Calculated properties

Within rev-vdW-DF2 with spin-orbit coupling, an 8-layer stack of BN in Ab Bc Ca Ab Bc Ca Ab Bc stacking (site letters run upward through the stack, cations lowercase and anions uppercase) (remark: not checked against measurements) is found to have an average electrostatic potential at the atoms of layer 2 relative to those of layer 1 (layers numbered from the bottom) of 163.1 mV, an average electrostatic potential at the atoms of layer 3 relative to those of layer 2 (layers numbered from the bottom) of 143.4 mV, an average electrostatic potential at the atoms of layer 4 relative to those of layer 3 (layers numbered from the bottom) of 142.4 mV, an average electrostatic potential at the atoms of layer 5 relative to those of layer 4 (layers numbered from the bottom) of 142.2 mV, an average electrostatic potential at the atoms of layer 6 relative to those of layer 5 (layers numbered from the bottom) of 141.9 mV and an average electrostatic potential at the atoms of layer 7 relative to those of layer 6 (layers numbered from the bottom) of 140.0 mV.